TaRuPdPt (Pmmm) was studied in r2SCAN, where its bulk modulus B_0 equals 276 GPa. Within r2SCAN, the 193Ir Mössbauer effect in Nb6RhIr (No. 200) is found to have an isomer shift (IS) at the Ir site relative to Ir metal of 1.69 mm/s and an Ir Mössbauer ΔE_Q of 0.00 mm/s.